First-principles data

rev-vdW-DF2 predicts that the band of the symmetric N-C stretch of CH3 bonded to N (one mode per cell) at the reacting site before the step NMe2* + H* → HNMe2 (earlier: HNMe2 dissociates at a bond to H) on pristine Ir(111) (cell area 1.0 nm²) has an average length of the stretching bonds of 1.475 angstrom. DFT-PBEsol predicts that the band of the symmetric N-C stretch of CH3 bonded to N (one mode per cell) at the reacting site before the step O-H* + O-SiMe2(NMe2)* → (O)2SiMe2* + HNMe2 (earlier: SiMe2(NMe2)2 binds at O-H and loses NMe2 as HNMe2) on amorphous SiO2 with 4.1 OH per nm² (1.5 nm² cell) (remark: one small patch, and a learned potential made the glass) has an average length of the stretching bonds of 1.467 angstrom. DFT-PBEsol predicts that the band of the Ru-C stretch of CH3 bonded to Ru (one mode per cell) at the reacting site after the step InMe3 → InMe2* + Me* on Ru(0001) with hcp-site O at one-quarter-monolayer coverage in a (2×2) arrangement (cell area 1.0 nm²) (remark: another conformer than in r2SCAN+rVV10; the product may have lower forms) has an average length of the stretching bonds of 2.139 angstrom. r2SCAN+rVV10 predicts that the band of the antisymmetric Si-C stretch of CH3 bonded to Si (mixed with the rock of CH3 bonded to Si; 2 modes per cell) at the reacting site after the step O-H* + SiMe3(NMe2) → O-SiMe3* + HNMe2 on TiN(111) with one monolayer of O continuing the lattice at the next N sites, every third O carrying H (cell area 0.9 nm²) (remark: an idealized termination; the product may have lower forms) has an average length of the stretching bonds of 1.861 angstrom, a Cartesian harmonic force constant k coupling the two atoms along their bond of 14.9 eV/Å² and a fraction of the band's vibrational character from the assigned motion of 54 %. rev-vdW-DF2 gives the band of the Si-N stretch of NH bonded to Hf and Si (one mode per cell) at the reacting site after the step N-H* + Hf(NMe2)4 → N-Hf(NMe2)3* + HNMe2 on β-phase Si3N4 (10-10) surface with areal densities of 4.5 NH2/nm² and 4.5 NH/nm² (cell area 1.3 nm²) (remark: the product may have lower forms) an average length of the stretching bonds of 1.707 angstrom. DFT-PBEsol gives the band of the C-H stretch of CH bonded to two C and Rh (the lower in wavenumber of 2 such; one mode per cell) at the reacting site after the step RuCp2 → Ru(C5H5)* + C5H5* on pristine Rh(111) (cell area 1.0 nm²) (remark: the product may have lower forms) an average length of the stretching bonds of 1.099 angstrom. rev-vdW-DF2 predicts that the band of the Ga-O stretch of O bonded to Ga and Si (one mode per cell) at the reacting site before the step O-H* + O-SiH2(NEt2)* → (O)2SiH2* + HNEt2 (earlier: SiH2(NEt2)2 binds at O-H and loses NEt2 as HNEt2) on amorphous InGaZnO4 surface with 6.9 OH groups per nm² (cell area 1.2 nm²) (remark: one small patch, and a learned potential made the glass) has an average length of the stretching bonds of 1.817 angstrom. DFT-PBEsol predicts that the band of the Hf-O stretch of OH bonded to Hf (one mode per cell) at the reacting site before the step O-H* + O-MoO2Cl* → (O)2MoO2* + HCl (earlier: MoO2Cl2 binds at O-H and loses Cl as HCl) on HfO2(-111) (monoclinic, hydroxylated, terminal OH 2.3/nm², bridging OH 2.3/nm²) (cell area 1.3 nm²) (remark: other bonds also changed, which the equation doesn't show) has an average length of the stretching bonds of 2.043 angstrom.